{"formula": "hydroxylated monoclinic HfO2(-111) surface with terminal and bridging OH densities of 2.3 and 2.3 nm⁻², respectively", "case": "reaction O-H* + Ta(NMe2)5 → O-Ta(NMe2)4* + HNMe2 (first ligand exchange), 1.31 nm² cell", "xc": "RPBE//r2SCAN+rVV10", "remark": "r2SCAN+rVV10 missed its lab check on barriers; a barrierless path may exist", "activation barrier (from the adsorbed state) [eV]": 0.17, "transition-state energy (relative to the separated reactants) [eV]": 1.39, "reverse barrier (from the adsorbed products) [eV]": 0.77, "overall barrier (largest rise from any state to a later one, desorption included) [eV]": 1.39}
{"formula": "surface pair a-Si3N4 (NH2 at 4.3 nm⁻², NH at 4.3 nm⁻²) versus a-SiO2 (OH at 4.1 nm⁻²)", "case": "initial uptake of tricarbonyl(trimethylenemethane)ruthenium after the inhibitor acetylacetone (enol) (100 Pa; a layer with a one-molecule gap in each cell wherever it stays), precursor at 10 Pa", "xc": "transition-state theory on rev-vdW-DF2//r2SCAN+rVV10 (no better than guessing on published processes)", "remark": "this method missed its lab check on sticking probabilities; first steps on ideal surfaces, not a film's selectivity; one patch of a glass that a learned potential made; the limits are for a further step that takes 1 s or no time; the reference surface relaxed to a lower form; the slab has a lower form; this approach missed its lab check on selectivity", "lower limit of log10 of the uptake rate on Si3N4 over that on SiO2 (150 °C)": -6.4, "lower limit of log10 of the uptake rate on Si3N4 over that on SiO2 (250 °C)": -6.5, "lower limit of log10 of the uptake rate on Si3N4 over that on SiO2 (350 °C)": -5.2, "upper limit of log10 of the uptake rate on Si3N4 over that on SiO2 (150 °C)": -1.2, "upper limit of log10 of the uptake rate on Si3N4 over that on SiO2 (250 °C)": 1.4, "upper limit of log10 of the uptake rate on Si3N4 over that on SiO2 (350 °C)": 3.4}